We ran HSE06 ΔSCF on an O atom (bonded to 3 Al at 1.78 to 1.93 Å; 2.3 Å from the defect's centre; 4.6 Å into the amorphous Al2O3 from the interface) at an O vacancy (charge 0; 5.4 Å into the amorphous Al2O3 from the interface) in a stack of amorphous Al₂O₃ film on a β-Ga₂O₃(-201) substrate (remark: atoms' shifts narrowly missed their lab check; one small model of the interface; the glass has partly ordered; includes this model's interface dipole) and found that its core-level O 1s binding-energy shift (relative to the mean line inside the β-Ga2O3 without the defect) is -0.57 eV.
When the polar Pca2₁ phase of HfO₂ with 6.25 cat.% La and 6.25 cat.% Nb (film orientation (001), biaxial strain -2%, alloy model: one Hf₂₈La₂Nb₂O₆₄ SQS, domain state: single, tensor axes: 1 = long axis, 3 = P direction from the fluorite reference) is calculated with DFT (LDA) (remark: not checked against measurements), the piezoelectric coefficient e33 is -1.11 C/m2, the piezoelectric coefficient e31 is -0.84 C/m2, the piezoelectric coefficient e32 is -1.31 C/m2, the piezoelectric coefficient e15 is 0.03 C/m2 and the piezoelectric coefficient e24 is 0.97 C/m2.
When dissolved Si in W2C [P-31m] (rich limits set by the pure elements or spontaneous vacancies, ignoring other compounds) is calculated with RPBE on r2SCAN geometries (remark: not checked against measurements), the equilibrium Ea for interstitial diffusion from the ground-state site, W-rich is 3.34 eV and the equilibrium Ea for interstitial diffusion from the ground-state site, C-rich is 3.39 eV.
When the etch step *RuCl + *Cl → RuCl2(g) (the Ru is an adatom, and takes Cl from the terrace) on Ru(0001) with a terrace Cl coverage of 6.0 nm⁻² (1.01 nm² supercell) is calculated with rev-vdW-DF2//r2SCAN+rVV10 (remark: not checked against measurements; the open-shell product is less sure), the energy change on desorption of the gaseous product is 4.27 eV and the E_des of the product from its lowest-energy adsorbed state found is 4.81 eV.
When potarite (PdHg) [P4/mmm] (DFT-r2SCAN optimised crystal structure) is calculated with r2SCAN + Boltzmann transport with a constant mean free path (remark: not checked against measurements), the orbital contribution to the transverse MR ratio (3-axis avg., B·λ = 100 T·nm) is 0.54 %, the orbital contribution to the transverse MR ratio (3-axis avg., B·λ = 1000 T·nm) is 19 %, the ordinary (orbital) longitudinal magnetoresistance averaged over three axes at a field–mean-free-path product of 100 T nm is 0.11 % and the ordinary (orbital) longitudinal magnetoresistance averaged over three axes at a field–mean-free-path product of 1000 T nm is 2.6 %.
We ran r2SCAN+rVV10 on ClF3 adsorbed on Si(100)-(2×1), with one Cl on each dimer atom (coverage 0.85 per nm², reacted: split into Cl (on Si) and 3 × F (on Si), 3 Cl-F bonds opened) (remark: not checked against measurements; other products may be lower) and found that its ΔE_ads, reactive, from the gas phase (exothermic < 0) is -10.55 eV.
When a vacancy in gold (Au) (lowest-energy state along the hop path) is calculated with RPBE (remark: the same calculation in PBEsol missed its lab check), the triply degenerate eigenvalue of the elastic dipole tensor (> 0 for dilatation of the crystal) is -5.8 eV.
We ran DFT-r2SCAN on the F_O defect in amorphous InGaZnO₄ (where the host O had one 1.91 Å bond to Zn and three bonds to In of 2.09, 2.18 and 2.27 Å) (remark: a learned potential made the glass; not checked against measurements; one site in one model; in a larger cell the conduction band may take its electrons) and found that its trap depth Ec − Et (+/-) is -0.64 eV.
When the gas-phase dissociative ionization e⁻ + HfCp2Br → HfCp2 + Br⁺ + 2 e⁻ is calculated with ωB97M-V//ωB97X-D3(BJ) (remark: not checked against measurements; a ground state's spin is unsure), the thermochemical threshold at 0 K is 16.51 eV.
We ran DFT-r2SCAN on a Ga atom (neighbours O at 1.77, 1.78 and 1.79 Å; nearest metal Zn at 3.07 Å; 2.04 Å from the defect) at an O vacancy (charge +2; the missing O was bonded to 1 Ga and 2 Zn; nearest metals Zn at 2.0 Å, Ga at 2.0 Å, Zn at 2.5 Å, Zn at 3.2 Å and Ga at 3.2 Å) in a-Ga-Zn-O (cation ratio Ga:Zn = 1:5) (remark: such values missed their lab check; a learned potential made the glass) and found that its ⁷¹Ga C_Q is 62.4 MHz and its asymmetry ηQ of the quadrupole coupling tensor is 0.05.
When gaseous Mo(NtBu)Me (name: (tert-butylimido)(methyl)molybdenum) is calculated with ωB97M-V//ωB97X-D3(BJ), the change in cation energy upon geometry optimization from the neutral structure is -0.86 eV and the energy of the optimised anion relative to the vertically formed anion is -0.05 eV.
We ran DFT-r2SCAN on interstitial H in ZrSiO4 [I41/amd] (in the lowest form on its migration path) (remark: not checked against measurements) and found that its lowest principal value of the defect elastic dipole, q = +1, Fermi energy at the valence-band maximum (expansion positive) is -0.3 eV, its median eigenvalue of Pij for q = +1 and EF = Ev (positive = lattice expansion) is 2.2 eV and its maximum eigenvalue of the elastic dipole tensor Pij for q = +1 and EF = E_VBM (positive = expansive) is 5.9 eV.
We ran r2SCAN+rVV10 on an F atom (bonded to Zr; one of 4 alike) of intact adsorbed ZrF4 on α-cristobalite SiO2(101) with 4.9 single silanols per nm² (coverage 0.61 per nm²) and found that its fluorine–zirconium bond length is 1.91 angstrom and its height above the topmost non-hydrogen atom of the adsorbate-free surface is 2.7 angstrom.
We ran r2SCAN + Boltzmann transport with a constant mean free path on Pt2CdZn [P4/mmm] (r2SCAN structure) (remark: not checked against measurements) and found that its orbital contribution to the transverse MR ratio (3-axis avg., B·λ = 100 T·nm) is 0.65 %, its orbital contribution to the transverse MR ratio (3-axis avg., B·λ = 1000 T·nm) is 22 %, its ordinary (orbital) longitudinal magnetoresistance averaged over three axes at a field–mean-free-path product of 100 T nm is 0.15 % and its ordinary (orbital) longitudinal magnetoresistance averaged over three axes at a field–mean-free-path product of 1000 T nm is 2.2 %.
When an isolated pair of neutral Sc and Ga atoms (lowest electronic state found, classical scattering by the repulsive part of the potential, by centre-of-mass energy) is calculated with scalar-relativistic Hartree-Fock (remark: not checked against measurements), the diffusion cross-section Q⁽¹⁾ at E = 100 eV is 3.76 Å², the diffusion cross-section Q⁽¹⁾ at E = 300 eV is 2.15 Å², the diffusion cross-section Q⁽¹⁾ at E = 1000 eV is 1.07 Å² and the diffusion cross-section Q⁽¹⁾ at E = 3000 eV is 0.545 Å².
When aqueous-phase Si–O bond scission by HF + H₃O⁺ in the SiO₂ model cluster Si(OSiH₃)₃-OH (reactants plus 3 explicit H2O, preformed etchant complex conc. 1 M, associative mechanism, alt. to lowest path found) is calculated with PBE0-D3(BJ)/SMD//B3LYP-D4 (remark: this method missed its lab check), the Gibbs free energy barrier at 25 °C (largest rise from the reactants or any preceding minimum) is 82.3 kJ mol⁻¹.
When the aqueous conversion of [NbO(C2H6O7P2)(OH)(H2O)2] (distorted octahedral, singlet, ligand bound by 2 phosphoryl O, protonated at alcohol O and phosphoryl O ×2) to [NbO(C2H6O7P2)(OH)(H2O)] (octahedral, singlet, ligand bound by 1 alcohol OH and 2 phosphoryl O, protonated at coordinated alcohol O and phosphoryl O ×2) (balanced by liquid water; ligand, in any protonation state: 1-hydroxyethane-1,1-diphosphonate) is calculated with PBE0-D3(BJ)/SMD//B3LYP-D4 with no outer waters (remark: not checked against measurements), the ΔG⦵ at 25 °C is 6.1 kJ mol⁻¹.
When Pdᵢ migration in gallium(III) nitride (GaN) (path: the lowest for long-range travel within one plane, charge +2) is calculated with DFT-r2SCAN (remark: a change of spin could lower the barrier; not checked against measurements), the Em is 0.63 eV.
We ran DFT-r2SCAN on an interstitial F atom in ruthenium monosilicide (RuSi) [Pm-3m] (p(HF) = p(H₂) = 1 bar, assuming no compound formation) (remark: not checked against measurements) and found that its log₁₀ solubility of F (F/host atomic ratio) at 100 °C is -73.2, its log₁₀ solubility of F (F/host atomic ratio) at 400 °C is -42.5 and its log₁₀ solubility of F (F/host atomic ratio) at 800 °C is -28.2.
When an O atom (bonded to 4 In; 3.98 Å from the defect) at interstitial H (charge +1; as a hydroxyl; nearest metals In at 2.7 Å, In at 2.8 Å, In at 3.1 Å, In at 3.2 Å and In at 3.2 Å) in In₂O₃ with an amorphous structure is calculated with LAK on r2SCAN geometries (remark: such values missed their lab check; a learned potential made the glass; includes a lasting rearrangement of the glass), the ¹⁷O NMR quadrupolar coupling parameter C_Q is -1.95 MHz.
When atomic H adsorbed on Al/Sc-terminated Al3Sc(111) precovered with 13.8 Al per nm² (supercell area of 1.16 nm²) is calculated with rev-vdW-DF2 (remark: this method missed its lab check on clean surfaces), the reaction energy of formation from gaseous H₂ is 0.06 eV and the E_ads − E_ads(clean surface), positive if weaker is 0.49 eV.
When the gas-phase reaction SiHMe(OEt)2 → SiMe(OEt)2 + H is calculated with CCSD(T)//PBE0-D3(BJ), the bond dissociation enthalpy at 298 K is 402.2 kJ mol⁻¹.
We ran unimolecular rate theory on ωB97M-V//PBE0-D3(BJ) on gaseous Zr(N(CH3)2)4 (10 Pa in 100 Pa of N2) (remark: this method missed its lab check on main-group rates) and found that its log10 of an upper bound on the total one-step unimolecular decomposition rate in s⁻¹ at 100 °C is -10.9, its log10 of an upper bound on the total one-step unimolecular decomposition rate in s⁻¹ at 200 °C is -5.9, its log10 of an upper bound on the total one-step unimolecular decomposition rate in s⁻¹ at 300 °C is -2.2, its log10 of an upper bound on the total one-step unimolecular decomposition rate in s⁻¹ at 400 °C is 0.6 and its temperature at which the upper bound on the total single-step unimolecular decomposition rate constant reaches 0.01 s⁻¹ is 305 °C.
When the complex formed by an Al substitutional on Si and a C vacancy defect in 4H-silicon carbide (4H polytype, charge 0, spin 1/2, on the hexagonal site of C and the quasi-cubic site of Si, about Cs symmetry, nucleus: Si with 4 C at 1.88 to 1.89 Å, 3.04 Å from the atom with the most spin, mean of 2 alike) is calculated with PBEsol on HSE06 geometries, the net unpaired spin inside the atomic Voronoi polyhedron is 0.017 electrons.
We ran DFT-PBEsol on amorphous Ru60W15N25 (melt-quenched) (remark: a learned potential made the glass) and found that its N(EF) is 0.72 states/(eV atom).
We ran transition-state theory on rev-vdW-DF2//r2SCAN+rVV10 on Mo(CO)6 adsorbed on a full inhibitor layer of trichloro(propyl)silane (bound by Si(nPr)Cl3 + H* → SiC3H7Cl2* + HCl; 2.7 per nm²), less one molecule per cell, on amorphous Al₂O₃ surface bearing 7.2 OH groups per nm² (surface cell area 1.11 nm²) (remark: not checked against measurements; one patch of a glass that a learned potential made; the slab has a lower form; with estimated vibrations) and found that its Arrhenius parameter Ea of molecular desorption at 250 °C is 0.56 eV, its log10(k_des/s⁻¹) for molecular desorption at 150 °C is 9.8, its log10(k_des/s⁻¹) for molecular desorption at 250 °C is 11.1 and its log10(k_des/s⁻¹) for molecular desorption at 350 °C is 11.9.
We ran RPBE//rev-vdW-DF2 on cuprous nitride (Cu₃N) [Pm-3m] (remark: not checked against measurements) and found that its formation energy is 0.34 eV/atom. In the lab, Cu3N (Pm-3m) shows a formation enthalpy of 17.8 kcal/mol (298 K).
When gaseous LaH3 is calculated with PBE0-D3(BJ), the La-H bond length (central atom to ligand) is 2.088 angstrom, the q(La) of the central atom, IAO is 1.02 e and the net atomic charge of the central lanthanum atom by Bader partitioning is 1.90 e.
When the reaction [C2F3O2]* + MoCl5 → Cl* + [C2F3O2]MoCl4 at a full inhibitor layer of CF3COOH (bound by CF3COOH + NH2* → C2O2F3* + NH3; 3.4 per nm²), less one molecule per cell, on a-Si₃N₄ slab terminated by NH₂ (4.3 nm⁻²) and NH (4.3 nm⁻²) (10 Pa gas pressure, 1.16 nm² cell) is calculated with transition-state theory on r2SCAN+rVV10 (remark: not checked against measurements; its edge-sharing tetrahedra may be unusually reactive; one patch of a glass that a learned potential made; the slab has a lower form; with estimated vibrations), the log10 of the net rate per site in s⁻¹ at 250 °C, ignoring competing reactions is -15.0, the log10 of the net rate per site in s⁻¹ at 400 °C, ignoring competing reactions is -11.9 and the log10 of the net rate per site in s⁻¹ at 550 °C, ignoring competing reactions is -9.9.
When MoCl₄* + SiH₃* → MoCl₃* + SiH₃Cl* on Mo₃Si(110) (Si termination) is calculated with RPBE//rev-vdW-DF2, the transition-state energy relative to the separately adsorbed reactants is 0.62 eV.
We ran CCSD(T)//ωB97X-D3(BJ) on electron-impact dissociative attachment of IrOBr₃ gas forming IrBr₃ and O⁻ (remark: not checked against measurements; some of this molecule's thresholds have a large triples correction) and found that its thermochemical threshold at 0 K is 2.72 eV.
We ran r2SCAN+rVV10 on rescaled rev-vdW-DF2 geometries on substitutional Cl at a site 2.1 Å below the Cu(111) surface (remark: the same calculation in rev-vdW-DF2 missed its lab check on pure metals) and found that its substitution energy of Cl for Cu (Cl referenced to gas-phase HCl minus ½ H₂, Cu to solid Cu) is 2.31 eV and its E_seg (vs. equivalent site 4.1 Å deep, negative when this site is preferred) is -0.17 eV.